BEEF-vdW run on ordered HfS0.5Te1.5 (space group Pm), point defect Sb_Te (site 2 of 3), 1 in 12 finished: density of states within about 0.4 eV of the Fermi level = 0.270 states/eV per atom
WC run on Y2PdAg (space group P4/mmm), point defect Y_i^×, 32-atom cell finished: density of states within about 0.4 eV of the Fermi level = 0.746 states/eV per atom
HISS run on BaRh3Ge2 (space group Imma), point defect As_Ge, 1 in 12 finished: density of states within about 0.4 eV of the Fermi level = 0.268 states/eV per atom
r2SCAN+SOC run on La5Pb3Sb (space group P6_3/mcm) finished: density of states within about 0.4 eV of the Fermi level = 0.727 states/eV per atom
HSE03 run on Cu4ZnAl3 (space group Pmma) finished: density of states within about 0.4 eV of the Fermi level = 0.172 states/eV per atom
r2SCAN+rVV10+SOC run on HfTa2MoC4 (space group I-4m2), point defect Sn_Ta (site 1 of 2), 25% Sn finished: density of states within about 0.4 eV of the Fermi level = 0.304 states/eV per atom
DFT-PBEsol run on Mg3CrPt12 (space group P4/mmm) finished: density of states within about 0.4 eV of the Fermi level = 0.823 states/eV per atom, spin polarisation near the Fermi level = 16.32 %, largest spin moment on one atom = 2.233 μB
DFT-PBEsol run on VCo3 (space group Pm-3m), point defect Pt_V, 1 in 8 finished: density of states within about 0.4 eV of the Fermi level = 1.208 states/eV per atom